DFT results

When tetragonal GdPd₂P₂ (space group No. 139) is calculated with r2SCAN, the net magnetic moment is 1.40 μB per atom.

We ran PBE on the (101̄0) surface plane of rhombohedral RhCo (space group No. 166) (3.8 Å film) and found that its net magnetic moment is 1.44 μB per atom.